Calculated properties

HSE06 run on O vacancy near the Al2O3/As-terminated GaAs(001) interface, a-Al2O3 region, 4.0 Å from interface 1 (top face of As-terminated GaAs(001) facing Al2O3), 3-fold coordinated to Al (remark: one site in one model; this method missed its lab check) finished: one third of the trace of the 27Al hyperfine tensor A, atom with the most spin, charge state +1 = 908.4 MHz